DFT results

r2SCAN predicts that CrMn₂GeSe₆ (R3) has a field gradient Vzz (Cr) of -0.01 ×10²¹ V/m², a field gradient Vzz (Ge) of 1.24 ×10²¹ V/m², a field gradient's asymmetry (Ge) of 0.00, a quadrupole coupling size (Ge) of 5.90 MHz and a highest NQR line (Ge) of 0.983 MHz.

r2SCAN gives Ni₂IrZn₈ intermetallic (Cmmm) a field gradient Vzz (Ni) of -1.03 ×10²¹ V/m², a field gradient's asymmetry (Ni) of 0.87, a quadrupole coupling size (Ni) of 4.02 MHz and a highest NQR line (Ni) of 2.25 MHz.

r2SCAN gives BaSr(CO3)2 (C2/c) a field gradient Vzz (Ba) of -2.84 ×10²¹ V/m², a field gradient's asymmetry (Ba) of 0.94, a quadrupole coupling size (Ba) of 16.2 MHz, a highest NQR line (Ba) of 9.23 MHz, a field gradient Vzz (Sr) of -2.08 ×10²¹ V/m² and a field gradient's asymmetry (Sr) of 0.26.

r2SCAN+U gives MnInO3 (P63cm) a field gradient Vzz (Mn) of 4.94 ×10²¹ V/m², a field gradient's asymmetry (Mn) of 0.04, a quadrupole coupling size (Mn) of 39.4 MHz and a highest NQR line (Mn) of 11.8 MHz.

r2SCAN gives La2CuInS5 (Pnma) a field gradient Vzz (Cu) of 3.49 ×10²¹ V/m², a field gradient's asymmetry (Cu) of 0.54, a quadrupole coupling size (Cu) of 18.6 MHz, a highest NQR line (Cu) of 9.73 MHz, a field gradient Vzz (In) of 4.02 ×10²¹ V/m² and a field gradient's asymmetry (In) of 0.31.

r2SCAN predicts that Zr₃Cu₃Al₂ intermetallic (P6̄2m) has a field gradient Vzz (Zr) of -5.36 ×10²¹ V/m², a field gradient's asymmetry (Zr) of 0.78, a quadrupole coupling size (Zr) of 22.8 MHz, a highest NQR line (Zr) of 6.26 MHz, a field gradient Vzz (Cu) of 0.95 ×10²¹ V/m² and a field gradient's asymmetry (Cu) of 0.96.

r2SCAN+U predicts that WLaSrBaO₆ (P1̄) has a field gradient Vzz (Ba) of 5.82 ×10²¹ V/m², a field gradient's asymmetry (Ba) of 0.94, a quadrupole coupling size (Ba) of 33.2 MHz, a highest NQR line (Ba) of 18.9 MHz, a field gradient Vzz (Sr) of -7.01 ×10²¹ V/m² and a field gradient's asymmetry (Sr) of 0.21.

r2SCAN gives hafnium rhodium antimonide (Hf₅RhSb₂) (I4/mcm) a field gradient Vzz (Rh) of -1.22 ×10²¹ V/m², a field gradient's asymmetry (Rh) of 0.00, a field gradient Vzz (Sb) of 15.1 ×10²¹ V/m², a field gradient's asymmetry (Sb) of 0.62, a quadrupole coupling size (Sb) of 198 MHz and a highest NQR line (Sb) of 55.7 MHz.

r2SCAN predicts that Mn₂IrGa intermetallic (P4/mmm) has a field gradient Vzz (Mn) of 4.29 ×10²¹ V/m², a field gradient's asymmetry (Mn) of 0.35, a quadrupole coupling size (Mn) of 34.2 MHz, a highest NQR line (Mn) of 10.0 MHz, a field gradient Vzz (Ga) of 1.72 ×10²¹ V/m² and a field gradient's asymmetry (Ga) of 0.00.

r2SCAN predicts that sodium europium chromium oxide (NaEuCr₂O₈) (I4̄m2) has a field gradient Vzz (Na) of 0.48 ×10²¹ V/m², a field gradient's asymmetry (Na) of 0.07, a quadrupole coupling size (Na) of 1.21 MHz and a highest NQR line (Na) of 0.608 MHz.

r2SCAN predicts that Sr₂IrCuAl₄ intermetallic (Amm2) has a field gradient Vzz (Cu) of -1.83 ×10²¹ V/m², a field gradient's asymmetry (Cu) of 0.63, a quadrupole coupling size (Cu) of 9.73 MHz and a highest NQR line (Cu) of 5.18 MHz.

r2SCAN gives Ba2Mg3 (Fdd2) a field gradient Vzz (Ba) of 5.19 ×10²¹ V/m², a field gradient's asymmetry (Ba) of 0.44, a quadrupole coupling size (Ba) of 29.6 MHz and a highest NQR line (Ba) of 15.3 MHz.